DFT results

At the r²SCAN+rVV10 level, non-crystalline Si18.6Al10.2Mg10.2Sr5.3O31.2N24.5 (remark: a learned potential made the glass; this method failed its lab check; its conductivities tend to be low) shows a harmonic (Allen-Feldman) thermal conductivity at 100 K of 0.440 W/(m K), a harmonic (Allen-Feldman) thermal conductivity at 150 K of 0.661 W/(m K), a harmonic (Allen-Feldman) thermal conductivity at 200 K of 0.820 W/(m K), a harmonic (Allen-Feldman) thermal conductivity at 250 K of 0.934 W/(m K), a harmonic (Allen-Feldman) thermal conductivity at 400 K of 1.12 W/(m K) and a harmonic (Allen-Feldman) thermal conductivity at 500 K of 1.19 W/(m K).
At the r²SCAN+rVV10 level, non-crystalline Si-Al-B-Ba-O (cation ratio Si:Al:B:Ba = 52:30:10:8) (remark: a learned potential made the glass; this method failed its lab check; its conductivities tend to be low) shows a harmonic (Allen-Feldman) thermal conductivity at 100 K of 0.409 W/(m K), a harmonic (Allen-Feldman) thermal conductivity at 150 K of 0.573 W/(m K), a harmonic (Allen-Feldman) thermal conductivity at 200 K of 0.690 W/(m K), a harmonic (Allen-Feldman) thermal conductivity at 250 K of 0.775 W/(m K), a harmonic (Allen-Feldman) thermal conductivity at 400 K of 0.923 W/(m K) and a harmonic (Allen-Feldman) thermal conductivity at 500 K of 0.976 W/(m K).
According to r²SCAN+rVV10, non-crystalline Zn-Al-W-Mg-O (cation ratio Zn:Al:W:Mg = 63:22:10:5) (remark: a learned potential made the glass; this method failed its lab check; its conductivities tend to be low) has a harmonic (Allen-Feldman) thermal conductivity at 600 K of 0.841 W/(m K).
At the r²SCAN+rVV10 level, amorphous Ge24Ag9Te67 (remark: a learned potential made the glass; this method failed its lab check; its conductivities tend to be low) shows a harmonic (Allen-Feldman) thermal conductivity at 100 K of 0.141 W/(m K), a harmonic (Allen-Feldman) thermal conductivity at 150 K of 0.146 W/(m K), a harmonic (Allen-Feldman) thermal conductivity at 200 K of 0.148 W/(m K), a harmonic (Allen-Feldman) thermal conductivity at 250 K of 0.149 W/(m K), a harmonic (Allen-Feldman) thermal conductivity at 400 K of 0.150 W/(m K) and a harmonic (Allen-Feldman) thermal conductivity at 500 K of 0.150 W/(m K).
At the r²SCAN+rVV10 level, amorphous Ta42Ti27Zr21Hf10 oxide (remark: a learned potential made the glass; this method failed its lab check; its conductivities tend to be low) shows a harmonic (Allen-Feldman) thermal conductivity at 600 K of 0.975 W/(m K).
According to r²SCAN+rVV10, non-crystalline Bi-Pb-O (cation ratio Bi:Pb = 58:42) (remark: a learned potential made the glass; this method failed its lab check; its conductivities tend to be low) has a harmonic (Allen-Feldman) thermal conductivity at 600 K of 0.412 W/(m K).
At the r²SCAN+rVV10 level, non-crystalline Si-S-Ge (34 at.% S and 22 at.% Ge, balance Si) (remark: a learned potential made the glass; this method failed its lab check; its conductivities tend to be low) shows a harmonic (Allen-Feldman) thermal conductivity at 100 K of 0.257 W/(m K), a harmonic (Allen-Feldman) thermal conductivity at 150 K of 0.301 W/(m K), a harmonic (Allen-Feldman) thermal conductivity at 200 K of 0.323 W/(m K), a harmonic (Allen-Feldman) thermal conductivity at 250 K of 0.336 W/(m K), a harmonic (Allen-Feldman) thermal conductivity at 400 K of 0.352 W/(m K) and a harmonic (Allen-Feldman) thermal conductivity at 500 K of 0.356 W/(m K).
According to r²SCAN+rVV10, non-crystalline ITO (Sn:In = 51:49) (remark: a learned potential made the glass; this method failed its lab check; its conductivities tend to be low) has a harmonic (Allen-Feldman) thermal conductivity at 100 K of 0.438 W/(m K), a harmonic (Allen-Feldman) thermal conductivity at 150 K of 0.579 W/(m K), a harmonic (Allen-Feldman) thermal conductivity at 200 K of 0.677 W/(m K), a harmonic (Allen-Feldman) thermal conductivity at 250 K of 0.746 W/(m K), a harmonic (Allen-Feldman) thermal conductivity at 400 K of 0.854 W/(m K) and a harmonic (Allen-Feldman) thermal conductivity at 500 K of 0.886 W/(m K).